| formula | space group | theory | result |
|---|---|---|---|
| InWO₄ | No. 65 | r²SCAN+rVV10 | ρ_calc 8.37 g cm⁻³; signed distance to the hull of all other phases (positive above) 43 meV per atom; cohesive energy E_c 5.82 eV per atom |
| Y2Co2Al | Immm | r²SCAN+rVV10 | ρ_calc 5.74 g cm⁻³; signed distance to the hull of all other phases (positive above) 13 meV per atom; cohesive energy E_c 4.75 eV per atom; Fermi-level density of states 0.72 per eV per atom |